First-principles data

Calculations on Ru on Zn's site in wurtzite ZnO [P63mc] (charge 0, spin 2, about Cs symmetry, nucleus: Zn with 4 O at 1.96 to 1.98 Å, 3.13 Å from the atom with the most spin, mean of 2 alike) with PBEsol on HSE06 geometries (remark: the isotropic part lacks core polarization) yield an isotropic ⁶⁷Zn hyperfine coupling a of -0.50 MHz and an axial ⁶⁷Zn hyperfine coupling b (A∥ = a + 2b) of -0.23 MHz.